According to r2SCAN+rVV10, Sn$_{2}$ZnHgAs$_{4}$ (space group I$\bar{4}$, No. 82) (remark: without scattering by electrons) has a lattice thermal conductivity along the a axis at 300 K from the Boltzmann transport equation with r2SCAN of 4.01 W/(m K), a b-axis lattice thermal conductivity at 300 K from the Boltzmann transport equation with r2SCAN of 4.01 W/(m K), a κ$_{L}$ along c at 300 K (r2SCAN-BTE) of 3.65 W/(m K), an isotopically pure average lattice thermal conductivity at 300 K (r2SCAN, BTE) of 3.94 W/(m K) and a largest principal value of the r2SCAN BTE lattice thermal conductivity tensor at 300 K of 4.01 W/(m K).
At the DFT-HSE06 level, LuRbO$_{2}$ (space group R$\bar{3}$m, No. 166) shows a theoretical smallest valence-to-conduction band separation at the same k-point of 5.11 eV, a density of 7.41 g/cm^3 and an E$_{hull}$ (compound itself excluded from the hull) of -84 meV/atom. In the lab, LuRbO2 (R-3m) shows a density of 7.6 g/cm³.
At the the Boltzmann equation for a metal (on r2SCAN's electron-phonon coupling, with PBEsol's spin-orbit correction) level, TaMo2C2 (space group R-3m) shows a r2SCAN electron mean free path at 300 K, including any spin-orbit correction of 3.5 nm, a phonon contribution to the electrical resistivity at 300 K of 26.88 μΩ·cm, a r2SCAN resistivity of a square wire of width 8 nm at 300 K, including any spin-orbit correction of 30.3 μΩ·cm, a τ$_{Drude}$ (300 K, r2SCAN, SOC-corrected where applicable) of 5.8 fs, a resistivity along the most resistive direction divided by that along the least resistive (r²SCAN, any spin-orbit correction included) of 1.87 and a r2SCAN electron-phonon resistivity at 300 K in the lowest-resistivity direction, including any SOC correction of 22.72 μΩ·cm.
At the DFT-r2SCAN level, the (01-1) surface of Y2Ge2O7 (space group P-1) shows a γ$_{surf}$ of 1.01 J/m2.
According to DFT-r2SCAN, Pt$_{3}$Ba$_{2}$ (space group P$\bar{3}$m1, No. 164) has a total magnetic moment per atom of 0.00 Bohr magnetons per atom.
According to DFT-r2SCAN, a (211) slab of RaAs$_{8}$ (space group P$\bar{1}$, No. 2) (remark: perhaps lowered by a distortion) has a γ$_{surf}$ of 0.44 J/m2.
According to HSE06, on the structure from r2SCAN+rVV10, of the electrons alone, at long wavelengths, Au$_{2}$Se$_{3}$O$_{10}$ (space group Cmc2$_{1}$, No. 36) has a n (HSE06) of 1.991 and an optical birefringence from the HSE06 hybrid functional of 0.416.
At the r2SCAN+rVV10 level, HgAg$_{2}$SiTe$_{4}$ (space group I$\bar{4}$2m, No. 121) shows a theoretical Kane energy at the minimum direct band gap of 3.76 eV.
According to DFT-r2SCAN, α-magnesium arsenide has a total magnetic moment per atom of 0.00 Bohr magnetons per atom.
According to Boltzmann equation in PET-MAD, on a structure that the potential relaxed and DFT didn't, BiLa$_{3}$O$_{6}$ (space group P2$_{1}$/c, No. 14) (temperature: 300) has a κ$_{C}$/(κ$_{P}$ + κ$_{C}$) at 300 K (phonon BTE, ML potential) of 49.24 %, a 4ph share of the total scattering rate of heat-carrying phonons at 300 K (phonon BTE with an ML potential) of 6.4 %, a cutoff MFP giving half of the total lattice thermal conductivity at 300 K by the BTE with a machine-learned force field of 1.6 nm, an a-axis lattice thermal conductivity at 300 K (BTE, machine-learned potential) of 0.79 W/(m K), a lattice thermal conductivity κ$_{b}$ at 300 K from BTE calculations with an ML potential of 0.93 W/(m K) and a c-axis lattice thermal conductivity at 300 K from the Boltzmann transport equation with a machine-learned potential of 1.01 W/(m K).
At the DFT-r2SCAN level, In$_{6}$Ni$_{3}$La (space group Pmmn, No. 59) shows a total magnetic moment per atom of 0.00 Bohr magnetons per atom.
According to r2SCAN+rVV10, AgGe$_{2}$Te$_{3}$ (space group Immm, No. 71) has a formation energy from the elements of -0.04 eV per atom.
At the DFT-r2SCAN level, Be$_{5}$Fe (space group F$\bar{4}$3m, No. 216) shows a maximum local moment m$_{max}$ of 2.30 μB, a volume magnetization μ$_{0M}$ of 0.00 T, an absolute spin polarisation at the Fermi level of 0.00 % and a ferromagnetic stabilization energy relative to the lowest competing magnetic order of -63 meV per magnetic atom.
According to r2SCAN+U with independent particles and r2SCAN+U's gap, VHfO$_{4}$ (space group C2/m, No. 12) has a difference in optical absorption threshold between polarizations of 0.37 eV, a high-frequency dielectric constant ε$_{∞}$ in the independent-particle approximation of 4.91, an α(589 nm) of 2.95 per μm and a maximum theoretical power conversion efficiency (PCE) of a solar absorber layer 50 nm thick of 5.3 %.
At the DFT-r2SCAN level, a (031) slab of IrLa$_{3}$ (space group Pnma, No. 62) shows a work function φ of 2.93 eV.
According to r2SCAN+rVV10, a (101) slab of W$_{8}$Ta (space group I4/mmm, No. 139) has a γ$_{surf}$ of 4.41 J/m2.